First-principles data

gaseous MgF(OH), name: fluoro(hydroxo)magnesium; ωB97X-D3(BJ); Mg–F separation 1.758 Å; Mg–O separation 1.755 Å; F–Mg–O valence angle 180 °
gaseous MgF2⁺, doublet, cation of: magnesium difluoride; ωB97X-D3(BJ); centre-to-ligand Mg–F distance 1.822 Å; F–Mg–F angle 68 °
gaseous MgF⁻, singlet, anion of: magnesium monofluoride; ωB97X-D3(BJ); Mg–F separation 1.847 Å